formula; symmetry; method; remark; mixing energy relative to BaAg2GeS4 and BaAg2GeSe4 in the I-42m structure [meV per atom]
monoclinic BaAg2GeSe3S; Cm, #8; r2SCAN; doubtful: the cell and its end members may not have kept one structure; 4.081
monoclinic BaAg2GeSeS3; Cm, #8; revTPSS; doubtful: it includes the strain energy of another functional's geometry; 4.073